DFT results

1. Ir2Al9 (P21/c), (001) surface, ending in Ir over 2 Al: r²SCAN work function φ 4.42 eV
2. (001)-oriented monoclinic In2HgCu2S5 surface (Cm), outermost layer Cu, subsurface S: r²SCAN work function φ 4.76 eV
3. LaMgPd2Ge2 (P-3m1), (10-10) surface, ending in half a plane of LaMg over PdGe: r²SCAN work function φ 3.32 eV
4. (110)-oriented cubic RhMnNb6 surface (Pm-3), outermost layer 2 Nb, subsurface MnRh: r²SCAN work function φ 3.74 eV
5. (001)-oriented tetragonal Pd2EuSi2 surface (I4/mmm), outermost layer Eu, subsurface Si: r²SCAN work function φ 2.35 eV
6. (110)-oriented tetragonal ordered Zr0.5Ti0.5N surface (P4/mmm), outermost layer ZrTiN2, subsurface ZrTiN2: r²SCAN work function φ 2.25 eV
7. Yb3Pd2Ga9 (Immm), (011) surface, ending in YbGa over Pd: r²SCAN work function φ 3.46 eV
8. LuAgPb (P-62m), (11-21) surface, ending in half a plane of AgPb over Lu: r²SCAN work function φ 3.93 eV
9. (101)-oriented tetragonal Pd2NpSi2 surface (I4/mmm), outermost layer a half-occupied layer of Np, subsurface Pd: r²SCAN work function φ 3.24 eV
10. (110)-oriented cubic Cr4InAgSe8 surface (F-43m), outermost layer Cr, subsurface 2 Se: r²SCAN work function φ 4.77 eV
11. (001)-oriented orthorhombic Yb8Si11 surface (Imm2), outermost layer 2 Yb, subsurface 2 Si: r²SCAN work function φ 2.24 eV
12. (101)-oriented tetragonal CoFe3 surface (I4/mmm), outermost layer a half-occupied layer of Fe, subsurface Fe, Fe and Co: r²SCAN work function φ 4.06 eV
13. (103)-oriented tetragonal Cu3YBa2O6 surface, outermost layer O, subsurface O and O: r²SCAN work function φ 4.26 eV
14. (101)-oriented tetragonal Cu2LaGe2 surface (I4/mmm), outermost layer a half-occupied layer of La, subsurface Cu: r²SCAN work function φ 2.88 eV
15. (100)-oriented monoclinic Cr2FeTe4 surface (C2/m), outermost layer a half-occupied layer of Cr, subsurface 2 Te: r²SCAN work function φ 5.30 eV
16. (010)-oriented orthorhombic Pd5Fe surface (Cmmm), outermost layer 2 Pd, subsurface FePd: r²SCAN work function φ 4.80 eV